Calculated properties

LDA run on orthorhombic As1 Ba1 Ca1 P1 Sn1 (space group Cmc21) (remark: doubtful: it includes the strain energy of another functional's geometry) finished: mixing enthalpy with respect to Cmc21 BaCaSnAs2 and Cmc21 BaCaSnP2 = 12.22 meV atom⁻¹